At the TASK level, interstitial H near the interface of SiO2 on the polar faces of 4H-SiC (model 3) (0.1 Å into the amorphous SiO2 from interface 2, the C face, (000-1), of 4H-SiC against SiO2, bonded to 1 C at charge +1, bonded to 1 Si at charge -1) (remark: one site in one model; one charge is only metastable; the same calculation in HSE06 missed its lab check) shows a trap energy ET − EV for the +1/0 transition, with EV of 4H-SiC of 3.08 eV. At the LAK with a full core hole on r²SCAN geometries level, an O atom (neighbours Ga at 1.83 Å (which has 5 O), Ga at 1.86 Å (4 O), Zn at 2.06 Å (5 O)) in amorphous In-Ga-Zn-O (In:Ga:Zn = 1:4:1) (pristine, quenched model 1, 1 eV broadening, energies calibrated against the measured ZnO peak) (remark: not checked against measurements; a learned potential made the glass) shows a peak absorption cross section at the oxygen K edge (1st peak out of 2) of 1.03 Mb and an absolute height of the 2nd of 2 peaks in the oxygen K-edge absorption spectrum of 0.81 Mb. According to ωB97M-V//r²SCAN+rVV10, the reaction Hf(CH3COO)2* + 2 Cl* → Hf vacancy + HfCl2(CH3COO)2(g) at a top Hf atom (originally bonded to 4 O and 3 Cl) on chlorinated monoclinic HfO2(-111), with 9.2 Cl per nm² (1.31 nm² cell) (remark: not checked against measurements; includes the strain of a crowded layer; may include a rearrangement of the surface) has a desorption energy (E_des) of the etch product of 3.19 eV. According to rev-vdW-DF2, the band of the rock of CH3 bonded to C (mixed with the C-C stretch of CH3 bonded to C; the lower in wavenumber of 2 such; one mode per cell) at the reacting site after the step EtSH → SEt* + H* (EtSH dissociates at a bond to H) on bare W(110) (1.1 nm² cell) (remark: such values missed their lab check in r2SCAN+rVV10; the product may have lower forms) has a ν̃_harm of 942 1/cm. According to r²SCAN ΔSCF on r²SCAN+rVV10 geometries, a C atom (bonded to H and 2 O, and to O of the surface) of intact adsorbed HCOOH on pristine bixbyite-type In2O3(111) (coverage 0.56 × 10¹⁴ cm⁻²) (remark: not checked against measurements; at best metastable, as a reacted form is lower; a bond of the surface opens) has a C 1s core-level shift relative to C bonded to H and 2 O in gas-phase HCOOH of -2.44 eV, an initial-state part of the C 1s BE shift, referenced to C bonded to H and 2 O in gaseous HCOOH of -0.20 eV and a final-state effect on the C 1s BE shift, referenced to C bonded to H and 2 O in the gas-phase HCOOH molecule of -2.24 eV. According to HSE06 hybrid DFT, the (Al_Hf + Ga_Hf) complex in ordered Hf0.5Zr0.5O2 (space group Pc, no. 7) (polar orthorhombic phase, Hf and Zr in alternate (001) planes, charge -1, spin 1/2, about C1 symmetry, nucleus: Ga with 4 O at 1.90 to 1.96 Å, part of the defect, 2.76 Å from the atom with the most spin) (remark: this charge is never the stable one) has a ⁶⁹Ga quadrupolar coupling constant CQ of 23.8 MHz, an asymmetry parameter η of 0.23, a spin-up minus spin-down electron count in the atom's Voronoi cell of -0.001 electrons, a net s-electron spin within the atom's projector augmented-wave sphere of -0.001 electrons and a p contribution to the site's PAW-sphere spin magnetisation of -0.001 electrons. At the HISS level, the (Al_Si + Sn_Si) complex in diamond cubic Si (overall spin moment 1 μB when the defect charge is 0, 0 μB when it is -1) (remark: the pair isn't bound at some charges; such values missed their lab check) shows a full width at half maximum of the emission band at 0 K for electron capture at charge 0 of 0.18 eV. According to r²SCAN+rVV10, a 2-atom Ni cluster on α-cristobalite SiO2(101) with 2.4 OSiMe3 and 2.4 OH per nm² (remark: this method missed its lab check; reactions weren't searched for, so a lower one may exist) has an energy difference E(surface bonds broken) − E(lowest intact form) of -0.71 eV. At the DFT (PBEsol) level, the band of the bend of CH bonded to two C and Mo (the lower in wavenumber of 2 such; one mode per cell) at the reacting site before the step C5H5* → C5H4* + H* (earlier: Cp is adsorbed alone) on bare molybdenum (110) substrate (in-plane cell area of 1.1 nm²) (remark: not checked against measurements) shows an IR band intensity per simulation cell (electric field along the surface normal) of 7.1 km/mol. According to DFT (PBEsol), Ti at the position of one Hf atom in amorphous HfO2 between Ru(0001) electrodes (2.8 angstrom from the electrode's outer atomic plane at interface no. 1, bonding partners 5 O and 3 Ru, 10.5×10¹³ per square centimetre) (remark: one site in one model; includes a wider rearrangement of the stack; not checked against measurements) has a formation energy at the electrode Fermi energy with respect to hexagonal close-packed Ti and Hf of 1.11 eV. At the DD-r²SCAN level, the (C_Si + Ti_Si) complex in β-N4Si3 (space group P63/m, no. 176) (N↑ − N↓ equivalent to 0 μB at q = -2 and 1 μB at q = -3, higher-lying local minimum at q = -2) (remark: it has rearranged away from the named sites; such values missed their lab check) shows a vertical luminescence energy for conduction-band electron capture, initial defect charge -2 of 1.33 eV, an E_abs for electron photoemission to the conduction band from q = -3 (vertical) of 2.83 eV, a vertical luminescence energy for valence-band hole capture, initial defect charge -3 of 4.12 eV and a vertical photoionisation energy for hole release from charge state -2 of 5.62 eV. At the harmonic transition-state theory on optB88-vdW//rev-vdW-DF2 level, the reaction Ru(EtCp)2* → Ru(cyclo[C(CHCH3)CHCHCHCH])(EtCp)* + H* on Ru(0001) precovered with 3.8 CO per nm² (1.59 nm² cell) (remark: the same calculation in rev-vdW-DF2 missed its lab check on clean surfaces' barriers; may be too fast, as any rise to the separated fragments isn't counted) shows a lg(k_fwd/s⁻¹) at 200 °C of 8.7, a lg(k_fwd/s⁻¹) at 300 °C of 9.4 and a lg(k_fwd/s⁻¹) at 400 °C of 10.0. At the RPBE level, P diffusion along the Σ5 (001) twist grain boundary in fcc Rh (remark: the same calculation in r2SCAN missed its lab check) shows an Em(P_Rh–V_Rh) along [310] of 0.79 eV, an Em(P_Rh–V_Rh) along [-130] of 0.78 eV and a phosphorus interstitial or interstitialcy migration barrier in the [310] direction of 1.04 eV. According to LAK on r²SCAN geometries, a Zn atom (bonded to 4 O; 3.82 Å from the defect) at interstitial H (charge +1; as a hydroxyl; nearest metals In at 2.4 Å, Zn at 2.4 Å, In at 2.7 Å, Zn at 2.7 Å and In at 2.7 Å) in a-In-Zn-O (cation ratio In:Zn = 1:1) (remark: such values missed their lab check; a learned potential made the glass) has an electric quadrupole interaction constant C_Q(⁶⁷Zn) of 15.5 MHz. At the PBEsol on rescaled r²SCAN geometries level, a freestanding 1.1 nm thick membrane with (100) surface orientation, made of tetragonal Al2Cu (space group I4/mcm, no. 140) (atomic layers: 11, termination: Al on both faces, as-cut spacing to next Al layer: 1.09 Å, adsorbate: ordered H on top face, coverage: 3.5 atoms/nm², temperature: 300 K, transport direction: [001]) (remark: not checked against measurements; partly reconstructed from the ideal cut) shows a ballistic electrical conductance per unit width with a rigid -0.2 eV shift of the Fermi level of 11.6 G₀/nm, a ballistic electrical conductance per unit width with a rigid -0.1 eV shift of the Fermi level of 12.3 G₀/nm, a ballistic electrical conductance per unit width with a rigid +0.1 eV shift of the Fermi level of 10.7 G₀/nm and a ballistic electrical conductance per unit width with a rigid +0.2 eV shift of the Fermi level of 10.2 G₀/nm. At the LAK on r²SCAN geometries level, an O atom (bonded to 3 In and 1 Ga; 3.74 Å from the defect) at interstitial H (charge -1; as H on metal; nearest metals Ga at 1.5 Å, Ga at 1.9 Å, Ga at 2.8 Å, In at 3.0 Å and Ga at 3.1 Å) in amorphous In-Ga oxide (In:Ga = 1:2) (remark: such values missed their lab check; a learned potential made the glass; usually not the lowest form at this charge) shows an electric quadrupole coupling constant C_Q of the O-17 nucleus of 1.24 MHz.